Simulation summary

RPBE ΔSCF on r2SCAN+rVV10 geometries gives an N atom (in C6H14N; bonded to 2 C, and to Al of the surface) of the adsorbed product of the step SiH3(NiPr2) → SiH3* + NiPr2* on pristine Al(111) (coverage 0.91 per nm²) (remark: its lab check passed, but had no case like this; the product may have lower forms) a N 1s BE (vs. EF, one-point calibration to experiment) of 397.07 eV.
PBEsol on r2SCAN+rVV10 geometries gives a polar o-phase (Pca21) ZrO2 (100) film with 6 layers of metal ions and vacuum on both sides (polar axis c, 1×2 cell, bare, doped with 1 Al for Zr and 1 F for O per 51 Å² cell, dopants in the outermost cation layer) (remark: the same calculation in r2SCAN+rVV10 missed its lab check; the doped film is only metastable; the doped film is only metastable with the dopants in the middle) an energy change on moving Al from the slab center to the given site (negative if downhill) of -1.408 eV per Al.
r2SCAN on r2SCAN+rVV10 geometries predicts that a C atom (bonded to H, 2 C and Ni; one of 2 alike) of intact adsorbed NiCp2 on bare RuAl(110) (coverage 1.00 per nm²) (remark: partly dissociated, with a bond stretched by over 18%) has a ground-state Bader charge of C of -0.14 e.
PBEsol predicts that Cu substituting for Si at the Σ5 (210)[001] symmetric tilt grain boundary in fluorite NiSi2 (one solute atom per 1.30 nm²) (remark: not checked against measurements; the fracture surfaces are metastable; a lower, rearranged form isn't counted; the cut leaves faces that lie above the crystal's plain ones) has a Rice-Wang change in cleavage work per impurity atom (negative when embrittling), impurity at its minimum-energy site on either cleaved surface of 0.43 eV.